First-principles data

- OH-terminated α-cristobalite SiO2(101) with 4.9 single Si-OH groups per nm², band of the O-H stretch of OH bonded to Hf and Si (one mode per cell) at the reacting site after the step O-H* + Hf(NEt2)4 → O-Hf(NEt2)3* + HNEt2, computational cell 1.6 nm² in area: rev-vdW-DF2 (remark: not checked against measurements; the product may have lower forms) surface-normal component of the infrared intensity per cell 18 km/mol